Simulation summary

According to PET-OMat-S (machine-learned potential), cadmium sulphide [Fm-3m] (with the lattice vectors of MnS) has a longitudinal wave speed cL in a polycrystal of 6.252 km s⁻¹, an aggregate shear-wave velocity VS of 2.310 km s⁻¹ and a Debye temperature (elastic) of 313.9 K. As measured, unstrained CdS (P63mc) has a longitudinal speed of sound of 4.47 km/s, a transverse speed of sound of 1.8 km/s (300 K) and a Debye temperature of 215 K (from elastic constants, low-temperature limit, T = 0). According to MACE-MPA-0 (machine-learned potential), AgTl4 [Im-3m] (external pressure of 2 GPa) has a longitudinal wave speed cL in a polycrystal of 2.051 km s⁻¹, an aggregate shear-wave velocity VS of 0.818 km s⁻¹ and a Debye temperature (elastic) of 88.17 K. According to MACE-MPA-0 (machine-learned potential), MgZnAl4O8 [F-43m] has a longitudinal wave speed cL in a polycrystal of 9.033 km s⁻¹, an aggregate shear-wave velocity VS of 4.991 km s⁻¹ and a Debye temperature (elastic) of 775.5 K. At the MACE-MPA-0 (machine-learned potential) level, Zr3Sc [Pm-3m] (with the lattice vectors of CeZr3) shows a longitudinal wave speed cL in a polycrystal of 4.288 km s⁻¹, an aggregate shear-wave velocity VS of 2.366 km s⁻¹ and a Debye temperature (elastic) of 270.4 K. At the PET-OMAD-S (machine-learned potential) level, B20 cobalt monosilicide [P213] (with the lattice vectors of CoGe) shows a longitudinal wave speed cL in a polycrystal of 5.864 km s⁻¹, an aggregate shear-wave velocity VS of 3.538 km s⁻¹ and a Debye temperature (elastic) of 510.2 K. Measurements on unstrained CoSi (B20, P213) find a Debye temperature of 625 K (from elastic constants). At the PET-OMat-S (machine-learned potential) level, Ti2CrPt [Fm-3m] shows a longitudinal wave speed cL in a polycrystal of 5.402 km s⁻¹, an aggregate shear-wave velocity VS of 2.781 km s⁻¹ and a Debye temperature (elastic) of 378.0 K. According to PET-OMat-S (machine-learned potential), B2 WMo [Pm-3m] has a longitudinal wave speed cL in a polycrystal of 5.568 km s⁻¹, an aggregate shear-wave velocity VS of 3.032 km s⁻¹ and a Debye temperature (elastic) of 399.8 K. At the PET-OMat-S (machine-learned potential) level, ScCuCdAl [F-43m] shows a longitudinal wave speed cL in a polycrystal of 4.611 km s⁻¹, an aggregate shear-wave velocity VS of 2.396 km s⁻¹ and a Debye temperature (elastic) of 307.3 K.